Simulation summary

Within MACE-MPA-0 (machine-learned potential), hexagonal NbZrSiC [P63mc] is found to have a bulk modulus K of 161 GPa.
orthorhombic Zr2HfCN2 [Imm2] was studied in PET-OMAD-S (machine-learned potential), where its bulk modulus K equals 235 GPa.
trigonal TiSi3C4 [P3m1] was studied in GFN1-xTB (tight binding), where its bulk modulus K equals 189 GPa.
Within PET-OMAD-S (machine-learned potential), trigonal GaBP2 [P3m1] is found to have a bulk modulus K of 106 GPa.
Pd2Ga3 [P-3m1] was studied in HSE06, where its bulk modulus K equals 122 GPa.
Within PBEsol, Ti4RhPd [P4/mmm] is found to have a bulk modulus K of 165 GPa.
cubic SnLiCo2 [Fm-3m] was studied in PET-OMat-S (machine-learned potential), where its bulk modulus K equals 121 GPa.
monoclinic InSc2N3 [P2/m] was studied in PET-OMAD-S (machine-learned potential), where its bulk modulus K equals 193 GPa.
tetragonal Al2Cu2NiPtTi2 [P-4m2] was studied in PBEsol, where its bulk modulus K equals 172 GPa.
Within PBEsol, orthorhombic AlMo2Ti [Ama2] is found to have a bulk modulus K of 194 GPa.
Within SG4, tetragonal AlAgCl4 [I-4] is found to have a bulk modulus K of 3 GPa.
monoclinic SnAg5 [C2] was studied in PET-MAD-S 1.6 (machine-learned potential), where its bulk modulus K equals 85 GPa.
tetragonal SnAg2MgS4 [P-42m] was studied in SOGGA, where its bulk modulus K equals 63 GPa.
Within PBEsol, orthorhombic GaW6Ti [Amm2] is found to have a bulk modulus K of 259 GPa.
V3W2Al [P4/mmm] was studied in PBEsol, where its bulk modulus K equals 211 GPa.
orthorhombic TiZr2TaN4 [Pmm2] was studied in PBEsol, where its bulk modulus K equals 294 GPa.